First-principles data

At the HSE06 level, NaC9H7O7 [P-1] (-0.5% uniaxial strain along [001]) shows a calculated band gap of 4.36 eV.
According to BLYP, Zr3IrCoNiAl3 [P-6, No. 174] (+3.6% (0001) biaxial strain) has a calculated band gap of 0.00 eV.
At the HSE12s level, Y3TaO7 [Cmcm, No. 63] (sheared by +2.25% between the [001] and [100] axes) shows a calculated band gap of 5.33 eV.
At the HSE06 level, TaTiW2Mo2 [I4/mmm, No. 139] shows a calculated band gap of 0.00 eV.
According to PBEsol, Al6N5As [R3, No. 146] (-1% (0001) biaxial strain) has a calculated band gap of 2.15 eV.
At the PBEsol level, CaFeIrGe2 [I-4m2, No. 119] ((100)-plane biaxial strain: +1.5%, cell clamped out of plane) shows a calculated band gap of 0.00 eV.
According to r2SCAN, LaAu [P63/mmc, No. 194] has a calculated band gap of 0.00 eV.
According to HSE06, LiRuSe3 [R-3, No. 148] has a calculated band gap of 0.00 eV.
According to sX-LDA, bismuth(III) selenide (Bi2Se3) [P-421c, No. 114] has a calculated band gap of 1.10 eV. In experiments on Bi2Se3 (tetradymite, R-3m), the band gap is 0.27 eV (298 K).
According to TM, LuYO4 [Cm, No. 8] has a calculated band gap of 3.94 eV.
According to HSEsol, In3Al2BSb6 [P3m1, No. 156] has a calculated band gap of 0.00 eV.
At the PBE0 level, In8As7Sb [R3, No. 146] (ε_[11-20] = +3%, uniaxial) shows a calculated band gap of 0.81 eV.
At the HSE06 level, zirconium monosulfide (ZrS) [P63/mmc, No. 194] shows a calculated band gap of 0.00 eV. In experiments on ZrS (NaCl type, Fm-3m), the band gap is 0 eV (a metal, no gap).
According to HSE06+D3(BJ), TiSn2NbTe8 [P3m1, No. 156] has a calculated band gap of 0.00 eV.
At the r2SCAN level, MgZn5O6 [C222, No. 21] shows a calculated band gap of 1.57 eV.
According to r2SCAN, Ga3Al5Sb7As [R3m] has a calculated band gap of 0.52 eV.